DFT results

SrZnPH in P4/nmm / HSE06 / calculated bandgap energy 1.61 eV
Sr2YAgS4 in P2/m / r2SCAN / calculated bandgap energy 1.25 eV
Pd3NiHf3As4 in Pm, #6 / r2SCAN / calculated bandgap energy 0.00 eV
NiIrB in Fdd2 / r2SCAN / calculated bandgap energy 0.00 eV
Np2ThCs3Se6 in C2/m, #12 / HSE06 / calculated bandgap energy 0.00 eV
TiUAlO6 in P-31c, #163 / r2SCAN+U / calculated bandgap energy 2.26 eV
K2PtCl6-type HfRb2Cl6 / HSE06 / calculated bandgap energy 5.41 eV
Ba3As4 in Fdd2, #43 / HSE06 / calculated bandgap energy 1.01 eV
ScMnLiCl6 in P-31c, #163 / HSE06 / calculated bandgap energy 4.82 eV
PuBa5N4F2 in Amm2, #38 / HSE06 / calculated bandgap energy 1.75 eV
IrRhNiCr in Pmm2, #25 / r2SCAN / calculated bandgap energy 0.00 eV
Ba2PbZrO6 in Fm-3m / HSE06 / calculated bandgap energy 3.84 eV